First-principles data

When a neutral silver vacancy defect (Vac_Ag) in silver bismuth telluride (AgBiTe2) (R-3m) (calculated in a cell of 28 atoms) is calculated with HSE06, the calculated largest E_g near the Fermi energy is 0.550 eV and the calculated energy of the lowest unoccupied state relative to the highest occupied state is 0.000 eV. Measurements on undoped AgBiTe2 (rocksalt (B1), Fm-3m) find a band gap of 0.3 eV.